| compound | space group | system | functional | average outward relaxation of the first-neighbor shell around the defect [Å] | largest atomic shift in the host crystal [Å] |
|---|---|---|---|---|---|
| triclinic SnGe3SeTe3 | P1, no. 1 | neutral vacancy on the Ge sublattice (site 3 of 3), (001) biaxial strain ε = -1% (indexed on the ordered crystal's axes), 32 atoms per cell | DFT (PBE) | 0.026 | 0.249 |
| Cu3Au-type PtNi3 | - | neutral vacancy on the Ni sublattice, 32 atoms/cell | DFT (PBE) | -0.020 | 0.040 |